IrZnF6 [P-31c] by r2SCAN -> computed minimum direct band gap 0.52 eV